Simulation summary

Q: What does HSE give for a Ti interstitial defect (Ti_i) in monoclinic hafnium dioxide (charge +1, spin 1/2, about Ci symmetry, nucleus: Hf with 7 O at 2.03 to 2.24 Å, 3.3 Å from the atom with the most spin, mean of 2 alike)?
A: The local spin population from Voronoi analysis is 0.001 electrons and the atomic d spin population ρ_d (PAW sphere) is 0.001 electrons.

Task: estimate the optB88-vdW//rev-vdW-DF2 result for a layer of adsorbed COD on the Pt(111) slab (1.69 nm² cell, cod: 1,5-cyclooctadiene) (remark: not checked against measurements; a forced packing, past saturation).
Answer: average chemisorption or physisorption energy per adsorbate at 3.5 per nm², negative if bound -1.58 eV and average chemisorption or physisorption energy per adsorbate at 4.1 per nm², negative if bound -0.89 eV

Task: estimate the PBE0-D3(BJ)//ωB97X-D3(BJ) result for the gas-phase dissociative electron attachment e⁻ + SiPh(OMe)3 → Si(OMe)3 + Ph⁻ (remark: not checked against measurements).
Answer: 0 K thermochemical limit for the reaction 3.49 eV

Task: estimate the r²SCAN result for an O atom (bonded to 1 In, 1 Ga and 1 Zn; 2.59 Å from the defect) at an O vacancy holding one H (charge +1; as H on metal; the missing O was bonded to 1 Ga and 2 Zn; nearest metals Ga at 1.9 Å, Zn at 2.1 Å, Zn at 2.2 Å, Zn at 3.0 Å and Ga at 3.0 Å) in low-density non-crystalline InGaZnO4 (mass density 5.24 g/cm³) (remark: such values missed their lab check; a learned potential made the glass; includes a lasting rearrangement of the glass).
Answer: C_Q(¹⁷O) 4.74 MHz and EFG asymmetry parameter η 0.52

Task: estimate the r²SCAN result for Al at the coincidence interface of Cu(111) with Ru(0001) (one solute atom per 0.72 nm², matched at 13:12 surface cells, rotated by 16.1°, Ru strained by -2.7% and -2.7%) (remark: this method missed its lab check; an idealized interface, with no sites tried inside the Ru; the conductor would break within itself first).
Answer: Rice-Wang change in cleavage work per impurity atom (negative when embrittling), impurity left on the Cu side of the cleaved interface 0.20 eV and change in work of separation per area for cleavage that leaves the solute on copper 0.04 J/m²

Q: What does HSE06-D3//r2SCAN+rVV10 give for TiI4 adsorbed on bare Si(100), with buckled dimers (p(2×2)) (coverage 0.85 per nm², intact) (remark: the same calculation in r2SCAN+rVV10 missed its lab check; at best metastable, as a reacted form is lower in r2SCAN+rVV10)?
A: The adsorption energy, defined as E(adsorbate/surface) − E(surface) − E(free adsorbate) is -3.67 eV.

Q: What does r2SCAN+rVV10 give for an unsupported ZnO(110) film (NaCl structure, Fm-3m, 5 cation layers) (bare) (remark: not checked against measurements; unsure, as the film's gap is nearly or fully closed in r2SCAN+rVV10)?
A: The E_surf (mean of both faces) is 2.05 J/m², the total energy with respect to the bulk wurtzite structure (space group P63mc) is 805.5 meV per cation and the unsigned vacuum potential jump ΔV_vac between opposite faces is 0.00 eV.

Task: estimate the RPBE result for a substitutional Zn dopant (Zn_W) in α-tungsten (remark: the same calculation in PBEsol missed its lab check).
Answer: one third of the trace of the isotropic elastic dipole tensor, Tr(P)/3 (positive if the defect expands the lattice) -2.5 eV

Task: estimate the GGA-PBEsol result for Al-doped rutile TiO2 with 2 Al replacing Ti and 1 O vacancy per 8 formula units (lowest arrangement found, (101) film at +1% biaxial strain, space group P1, the ideal rutile cell's axes) (remark: the same calculation in r2SCAN+rVV10 missed its lab check; r2SCAN+rVV10 missed a lab check of how strain shifts anatase's soft mode; undoped rutile TiO2 comes out much too soft).
Answer: soft-mode frequency (E ∥ a) 254 cm^-1, soft-mode frequency along the b axis 254 cm^-1, soft TO mode frequency for E ∥ c 127 cm^-1, fractional soft-mode contribution to ε_ion along a 0.13, soft-mode share of the b-axis lattice permittivity 0.19 and ratio of the soft-mode dielectric strength to the ionic permittivity along c 0.58

Q: What does HSE give for a Ga atom (bonded to 5 O at 1.88 to 1.96 Å; 3.5 Å into the amorphous In3GaZn2O8 from the interface) in a stack of amorphous HfO2 film on amorphous In3GaZn2O8 (remark: one small model of the interface)?
A: The gallium partial atomic charge (IAO scheme, ground state) is 1.05 e.

Q: What does r²SCAN give for B at the Σ11(332)[1-10] STGB in bcc Mo (1.07 solute atoms per nm²) (remark: this method missed its lab check)?
A: The segregation energy at the most stable site, relative to the most stable site in bulk Mo (negative = bound) is -2.35 eV.

Q: What does ωB97M-V/SMD//B3LYP-D4 give for hydrolytic cleavage of the silicon–carbon bond in Si(OH)3-CH(SiH3)2 (a molecular model for SiC or SiCO) by H3O⁺ in aqueous acid (3 further explicit waters, etchant at 1 mol/L, dissociative path) (remark: this method missed its lab check; probably too high, as the hydronium must stay beside the bond)?
A: The reactant complex (RC) electronic energy relative to infinitely separated reactants is -40.6 kJ/mol, the electronic energy of the first transition state relative to the separated reactants (H transfer) is 111.0 kJ/mol, the electronic energy of the first intermediate relative to the separated reactants (with the bond whole) is 95.3 kJ/mol, the electronic energy of TS2 (Si-C bond cleavage) relative to the separated reactants is 100.8 kJ/mol, the electronic energy of the second intermediate relative to the separated reactants (with the bond broken and nothing in its place) is 64.1 kJ/mol and the electronic energy ΔE of the product complex referenced to the free reactants is -103.7 kJ/mol.

Q: What does r2SCAN+rVV10 give for the reaction AsH3(g) + CH3* → AsH2* + CH4(g) (exchange with a surface group; the molecule's H atom bonds to the surface group's C atom, and the rest of the molecule stays on the surface) at a surface Ga atom at the trench's edge on otherwise clean GaAs(001)-β2(2×4) (a neighbouring As bears H, 2.55 nm² cell) (remark: not checked against measurements)?
A: The adsorption energy before reaction (negative if bound) is -0.66 eV, the E(separated products) − E(separated reactants) is -0.27 eV, the product-complex energy relative to the separated reactants (products adsorbed, not yet desorbed) is -0.52 eV and the product desorption energy is 0.25 eV.

Task: estimate the r2SCAN with semicore states result for an In atom (bonded to 6 O at 2.12 to 2.40 Å) in a-InGaO (In:Ga = 1:5) (defect-free, quenched sample 2) (remark: such values missed their lab check, which had only other elements; a learned potential made the glass).
Answer: nuclear quadrupole interaction constant C_Q(¹¹⁵In) 163 MHz

Q: What does optB88-vdW//rev-vdW-DF2 give for Cl-adatom-covered hexagonal MoSi2(10-11) (Si-terminated) (1.07 nm² cell) (remark: not checked against measurements; the surface itself rearranges; may be far too high, as forms that rebuild the surface were set aside)?
A: The adsorbate formation energy averaged over the layer, 11.2 nm⁻², with the chemical potential set by Cl2(g) is -1.67 eV, the adsorbate formation energy averaged over the layer, 12.2 nm⁻², with the chemical potential set by Cl2(g) is -1.62 eV and the adsorbate formation energy averaged over the layer, 14.1 nm⁻², with the chemical potential set by Cl2(g) is -1.39 eV.

Q: What does HSE06 on r2SCAN+rVV10 geometries give for Gd-doped anatase TiO2 with 2 Gd substituting for Ti and 1 oxygen vacancy per 8 formula units (lowest arrangement found, stress-free, space group P1) (remark: not checked against measurements; the anatase cell is probably only metastable; the anatase cell is partly reconstructed; 4f levels left out)?
A: The calculated band gap is 4.56 eV.